Compound & Symmetry & Theory & Theoretical least direct gap with spin-orbit coupling [eV] \\
\hline
monoclinic C$_4$H$_{12}$I$_3$O$_2$S$_2$Tl & C2/c & r2SCAN+rVV10 & 2.02 \\
monoclinic SnH$_2$I$_2$ & C2/m & r2SCAN+rVV10 & 2.13 \\